DFT results

crystal & symmetry & experimental value & theory & remark & energy of formation [eV/atom] \\
\hline
Ge$_{3}$SnC$_{6}$ & R3m & - & rev-vdW-DF2 & - & 0.79 \\
ScInCr$_{2}$O$_{8}$ & P$\bar{3}$m1 & - & optB88-vdW & - & -2.43 \\
RbZnCO$_{3}$F & P$\bar{6}$m2 & - & GGA-PBEsol & - & -1.68 \\
CoNi$_{12}$Au$_{3}$ & P4/mmm & - & r²SCAN & - & 0.09 \\
Ga$_{2}$GeN & P6$_{3}$/mmc & - & RPA@r2SCAN & - & 0.24 \\
W$_{6}$CoPtNi$_{4}$ & Amm2 & - & GAM & doubtful: it includes the strain energy of another functional's geometry & 0.18 \\
Ag$_{2}$ZnSiTe$_{4}$ & I$\bar{4}$2m & - & MACE-MPA-0 (machine-learned potential) & - & -0.19 \\
Au$_{2}$Al & P6$_{3}$/mmc & Au2Al (phase not stated): formation enthalpy = -25 kcal/mol (298 K) & MACE-MPA-0 (machine-learned potential) & - & -0.26 \\
Ta2Sn & I4/mmm & - & PET-OMat-S (machine-learned potential) & - & 0.01 \\
Sc4As3N & Pm-3m & - & r²SCAN & - & -1.40 \\
Mo2As2P & Cm & - & MACE-MPA-0 (machine-learned potential) & - & -0.31 \\
RbLiRhF$_{6}$ & P312 & - & r²SCAN & - & -2.41 \\